Q: What does r²SCAN+rVV10 give for a shorted capacitor of tetragonal (P4mm) PbZr0.5Ti0.5O3 (001) between Rh-ended RhAl(001) electrodes (16 cation planes thick, ending in (Zr,Ti)O2 below and PbO above, ordered alloy, CsCl-type RhAl strained to fit the film, abrupt single-domain model, polarized toward the top interface, at the interface that the polarization points away from) (remark: not checked against measurements; the electrode is strained by up to 5.2%)?
A: The areal density of contacts from the film's Ti to the electrode's Rh is 12.6 per nm², the shortest length of contacts from the film's Ti to the electrode's Rh is 3.13 Å and the mean length of contacts from the film's Ti to the electrode's Rh is 3.14 Å.